crystal, space group, method, remark, energy of mixing from ZnInNO and ZnInPO in the Pmc21 structure [meV/atom]
Zn2In2PNO2, Pm, SCAN+rVV10, doubtful: it includes the strain energy of another functional's geometry, 68.06